Calculated properties

Compound & System & Functional & Remark & Smallest-magnitude principal value of the ¹⁷⁷Hf hyperfine tensor [MHz] & ¹⁷⁷Hf A-tensor eigenvalue of intermediate magnitude [MHz] & ¹⁷⁷Hf A-tensor eigenvalue of largest magnitude [MHz] \\
\hline
monoclinic HfO$_{2}$ & Ba atom occupying a Hf lattice site paired with a Zr atom occupying a Hf lattice site, charge -1, spin 1/2, about C1 symmetry, nucleus: Hf with 7 O at 2.04 to 2.21 Å, 2.16 Å from the atom with the most spin & HSE & this charge is never the stable one; the isotropic part lacks core polarization & -8.82 & -9.15 & -10.5 \\